Calculated properties

Formula, Symmetry, Case, Method, Remark, Result
Ru(0001)-adsorbed SiHN(C(CH₃)(NCH₃))(CH₃), -, -, rev-vdW-DF2, -, shortest bond from adsorbate N to surface Ru 2.15 Å; shortest bond from adsorbate C to surface Ru 2.16 Å; shortest bond from adsorbate Si to surface Ru 2.35 Å; longest C-N bond length within the adsorbate 1.48 Å; C-C bond length within the adsorbate 1.51 Å; N-Si bond length within the adsorbate 1.86 Å
organosilicate glass (SiCOH) with one methyl group to three Si (modelled as Si30C10O55H30), -, "reaction Si-CH3 + HCl → Si-Cl + CH4 of one molecule with one Si-CH3 bond, at one 1.84 Å bond picked for a low transition state, with the attacked Si bonded to 3 O and 1 C, and the leaving C to 3 H and 1 Si at angles of 111°, 111° and 111° to the bond", PBE0-D3(BJ) on r²SCAN+rVV10 geometries, not checked against measurements; the glass is a bond-switching model, energy of the molecule beside the bond before it reacts (relative to the free gas and the empty glass) -0.43 eV
tetragonal ordered Ge₀.₂₅Si₀.₇₅, #115, "Ge-site Nb, chemically ordered alloy", G0W0@r²SCAN + r²SCAN relaxation energies, less sure for a partly filled d or f shell; a charge may not be stable; not converged with the cell's size; not checked against measurements, transition level above valence band (+1/0) 0.36 eV
InGaZnO₄ in the amorphous state, -, "Zn atom (bonded to 4 O; 3.76 Å from the defect) at interstitial H (charge -1; as H on metal; nearest metals In at 1.9 Å, In at 1.9 Å, Ga at 2.8 Å, Ga at 2.8 Å and Zn at 3.2 Å)", r²SCAN, such values missed their lab check; a learned potential made the glass; usually not the lowest form at this charge; includes a lasting rearrangement of the glass, quadrupole coupling C_Q of ⁶⁷Zn 33.5 MHz; field-gradient asymmetry η 0.23
"gas-phase dissociative ionization e⁻ + Mo(C4H6) → Mo⁺ + 1,3-C4H6 + 2 e⁻", -, ligand: butadiene, r²SCAN-D4//ωB97X-D3(BJ), not checked against measurements; a ground state's spin is unsure, thermochemical threshold energy at 0 K 8.58 eV
gas-phase abstraction Rh(C2H4)2(acac) + H → Rh(CH3C(O)CHC(CH2)O)(C2H4)2 + H2, -, acac: acetylacetonate, r²SCAN-D4//ωB97X-D3(BJ), the same calculation in ωB97M-V missed its lab check on activation energies, "activation enthalpy at 298 K (from separated reactants, doublet path) -3.0 kJ/mol"
Ag, Fm-3m, "jump of one solute V atom into a neighboring Ag vacancy, 2.9 Å jump with fractional vector 0, 0.5, 0.5", RPBE, not checked against measurements; sensitive to the k-points; not relaxed in its magnetic state, energy barrier 0.63 eV
InP, -, "Au interstitial, under the most favourable growth conditions for the dopant, Δμ_Au = -0.04 eV relative to the elemental phase", r²SCAN+rVV10 with HSE06 band edges + a hydrogenic model with r²SCAN's band mass, a lower state may be missing; not checked against measurements, formation energy with Fermi level at valence band top (charge 0) 2.51 eV
F atom loss from gaseous LaF₃ to form LaF₂, -, -, r²SCAN-D4//ωB97X-D3(BJ), not checked against measurements, bond dissociation energy at 0 K 6.62 eV
gas-phase silylation Pt(CH3)2(cod) + Si2H6 → Pt(SiH3)(CH3)(cod) + SiH3CH3, -, "cod: 1,5-cyclooctadiene", PW6B95-D3(BJ)//ωB97X-D3(BJ), not checked against measurements, reaction enthalpy at 298 K -92.2 kJ/mol
clean (110)-oriented RuAl surface, -, "surface Al atom (bonded to 6 Ru and 3 Al, and to Cl of the adsorbate; level with the adsorbate-free surface's top heavy atom; one of 2 alike) beside reacted Cl2 (split into 2 × Cl (on Al and Ru)), adsorption density 1.00 nm⁻²", RPBE ΔSCF on r²SCAN+rVV10 geometries, "its lab check passed, but had no case like this; its calibration, in a metal, may not carry over; other products may be lower", "core-level Al 2p3/2 binding energy (from the Fermi level, calibrated to one measured line) 72.38 eV"
gaseous Pd(PF3), -, name: (trifluorophosphine)palladium, ωB97M-V//ωB97X-D3(BJ), -, Pd 5s share of the extra electron's orbital in the relaxed anion 52 %; P 3s share of the extra electron's orbital in the relaxed anion 7 %; share of the extra electron's orbital in the relaxed anion that lies outside the free atoms' occupied shells 37 %; root-mean-square radius of the extra electron's orbital in the relaxed anion 2.6 Å